Calculated properties

BaGeN2 (I-42d) was studied in r²SCAN, where its N 2p orbital occupancy per atom equals 4.5 and its centroid of the occupied N 2p PDOS (E_VBM = 0) equals -2.15 eV.
Within r²SCAN, the Pd-In-Al compound Pd5In2Al (Pbam) is found to have an average volume of palladium atoms by Bader partitioning of 18.2 Å³, an average volume of indium atoms by Bader partitioning of 14.9 Å³ and an average volume of aluminum atoms by Bader partitioning of 6.8 Å³.